Calculated properties

Au1 Ru1 Ta1 [I4mm, no. 107] by r²SCAN => Ta 5d orbital occupancy per atom 3.8, normalized first moment of the occupied Ta 5d projected density of states about E_F -3.22 eV, Ru 4d orbital occupancy per atom 7.4, normalized first moment of the occupied Ru 4d projected density of states about E_F -2.59 eV, Au 5d orbital occupancy per atom 9.5, normalized first moment of the occupied Au 5d projected density of states about E_F -5.30 eV
C28H29NO5 [P1, no. 1] by r2SCAN+rVV10 => ΔE(VB1–VB2) 1.04 eV
Cs2 Pu1 Se3 [C2/c, no. 15] by r2SCAN+rVV10 => net magnetization 0.19 T
Nb1 Sb1 Si1 [P4/nmm, no. 129] by r²SCAN => calculated E_gap 0.00 eV
ZnSc2O4 spinel by r2SCAN shifted to the HSE06 gap => refractive index n (λ → ∞) 1.95, optical dielectric constant 3.82, RI at 589 nm 1.99, Abbe number V_d 38, energy at which direct absorption first reaches 1 per micrometre 4.91 eV, calculated absorption onset relative to the band gap 0.02 eV
Mn2RuN [R3m] by r²SCAN => cell volume per atom 11.2 Å³ per atom
Rb3CaPb2F9 [P-3m1] by r2SCAN shifted to the HSE06 gap+SOC => refractive index n (λ → ∞) 1.59, optical dielectric constant 2.53, RI at 589 nm 1.62, long-wavelength birefringence 0.003, Δn(589 nm) 0.004, Abbe number V_d 29
Co5 Ti7 Zr1 [Imm2, no. 44] by r²SCAN => Zr 4d orbital occupancy per atom 3.3, normalized first moment of the occupied Zr 4d projected density of states about E_F -1.66 eV, Ti 3d orbital occupancy per atom 3.0, normalized first moment of the occupied Ti 3d projected density of states about E_F -1.67 eV, Co 3d orbital occupancy per atom 7.8, normalized first moment of the occupied Co 3d projected density of states about E_F -2.33 eV
Ca8 In2 Pd1 [C2/m, no. 12] by r²SCAN => N(E_F) 0.76 per eV per atom
ordered Mg0.5Zn0.5Au [P63/mmc, no. 194] by r²SCAN => ħω_p 7.08 eV, rms band velocity at the Fermi level 10.0 ×10⁵ m/s, figure of merit ρ_0λ 10.4 ×10⁻¹⁶ Ω m², lowest plasma frequency ω_p 6.20 eV, maximum plasma frequency 7.48 eV, resistivity scaling figure of merit ρλ for the best axis 9.54 ×10⁻¹⁶ Ω m²
Au1 Mg4 Pt3 [R-3m, no. 166] by r²SCAN => volume-normalized absorption cross section of a small nanosphere in water (400–700 nm) 21 μm²/μm³, volume-normalized absorption cross section of a small nanosphere in water (700–1350 nm) 3.0 μm²/μm³
F7 Pu2 Rb1 [Cmmm, no. 65] by r2SCAN+U => magnetization M 0.00 μB/atom